DFT results

r2SCAN+U+rVV10 gives K2Mn5Cl12 (potassium manganese chloride) (No. 12) a crystallographic density D_x of 2.75 g/cm³ and an energy relative to the most stable decomposition products of 35 meV/atom.
PBE predicts that NaNbS2 (P63/mmc) has a crystallographic density D_x of 4.14 g/cm³, an energy relative to the most stable decomposition products of 7 meV/atom and an E_coh per atom of 4.79 eV/atom.
r2SCAN gives CsNa2Pb2Cl7 (cesium sodium lead chloride) (No. 139) a crystallographic density D_x of 3.75 g/cm³, an energy relative to the most stable decomposition products of 35 meV/atom and an E_coh per atom of 3.23 eV/atom.
r2SCAN gives PbW3O9 (lead tungsten oxide) (No. 38) a crystallographic density D_x of 8.15 g/cm³, an energy relative to the most stable decomposition products of 26 meV/atom, an E_coh per atom of 6.17 eV/atom and a DOS(E_F) of 0.28 per eV per atom.